Calculations on Na<sub>2</sub>AuH<sub>5</sub> (space group I4mm) with r²SCAN yield a formation energy of -0.15 eV per atom. With r²SCAN, we obtain for CaMgRh (space group P-62m) a formation energy of -0.39 eV per atom. With r²SCAN+U, we obtain for BaYCoMnO<sub>5</sub> (space group Cm) a formation energy of -2.62 eV per atom. With r²SCAN, we obtain for CoNi<sub>3</sub>Pt (space group P2<sub>1</sub>/m) a formation energy of -0.01 eV per atom. Calculations on ScRuRhAl (space group F-43m) with r²SCAN yield a formation energy of -0.90 eV per atom. With r²SCAN+rVV10, we obtain for BaIrSb (space group P2<sub>1</sub>3) a formation energy of -0.75 eV per atom. Calculations on Eu<sub>5</sub>Pb<sub>3</sub> (space group I4/mcm) with r²SCAN yield a formation energy of -0.69 eV per atom. With r²SCAN+U+rVV10, we obtain for MnBr<sub>3</sub> (space group P-1) a formation energy of -0.88 eV per atom. With r²SCAN, we obtain for ZrMoAl (space group Imma) a formation energy of -0.36 eV per atom. Calculations on Ca3Rh3Si2 (space group Pnma) with r²SCAN yield a formation energy of -0.81 eV per atom. With r²SCAN+rVV10, we obtain for TaTe<sub>2</sub>Br<sub>6</sub> (space group P-1) a formation energy of -0.75 eV per atom. With r²SCAN, we obtain for Ag<sub>3</sub>In<sub>5</sub> (space group P6<sub>3</sub>/mcm) a formation energy of 0.04 eV per atom. Calculations on Ca3Pa2MgP6 (space group C2/m) with r²SCAN yield a formation energy of -1.34 eV per atom. Calculations on Cs<sub>2</sub>Pt<sub>3</sub>NpS<sub>6</sub> (space group Fmmm) with r²SCAN+rVV10 yield a formation energy of -1.18 eV per atom. Calculations on Y<sub>3</sub>Co<sub>8</sub>Ga (space group R3m) with r²SCAN yield a formation energy of -0.10 eV per atom. Calculations on WFe<sub>3</sub> (space group P4/mmm) with r²SCAN yield a formation energy of 0.10 eV per atom.